Computed values

At the r²SCAN+rVV10 level, Sr2HgP2 in Cmc21 shows an average Bader volume of Sr of 19.8 Å^3, an average Bader volume of Hg of 25.8 Å^3 and an average Bader volume of P of 33.7 Å^3. At the r2SCAN level, BaPd₃P₂ in C2/m shows an average Bader volume of Ba of 25.9 Å^3, an average Bader volume of Pd of 17.5 Å^3 and an average Bader volume of P of 19.6 Å^3. At the r²SCAN+rVV10 level, C₉H₁₀ClFO₂S in P1̄ shows an average Bader volume of C of 9.6 Å^3, an average Bader volume of H of 5.8 Å^3, an average Bader volume of O of 17.2 Å^3, an average Bader volume of S of 16.4 Å^3, an average Bader volume of Cl of 29.0 Å^3 and an average Bader volume of F of 16.5 Å^3. At the r2SCAN level, Y2Ru2Ge2C in C2/m shows an average Bader volume of Y of 15.3 Å^3, an average Bader volume of Ru of 19.1 Å^3, an average Bader volume of Ge of 20.4 Å^3 and an average Bader volume of C of 12.7 Å^3.